Simulation summary

HSE06 hybrid DFT gives a neutral rhodium-on-bismuth antisite defect (RhBi) (5-fold site) in monoclinic RhPt2Bi4 (C2/m, monoclinic) (28-atom supercell, referenced to the pure elements) (remark: doubtful: it includes the strain energy of another functional's geometry) a formation energy of 2.5 eV.
r2SCAN+SOC predicts that the (001) tetragonal Zr4NbC4 surface (I4/m, tetragonal) (thickness t = 7.0 Å) has a calculated band gap of 0.0 eV.
r2SCAN meta-GGA predicts that the (010) orthorhombic LaRh6In5 surface (Cmmm, orthorhombic) (thickness t = 6.8 Å) has a mean distance to the nearest neighbour of 2.771 Å, a distance between the film's outermost nuclei of 4.958 Å and a shortest distance between two atoms of 2.709 Å.
HSE06 hybrid DFT gives the (0001) hexagonal Ti4Al3 surface (P63/m, hexagonal) (thickness t = 4.5 Å) (remark: doubtful: it includes the strain energy of another functional's geometry) a surface energy of 1.9 J/m².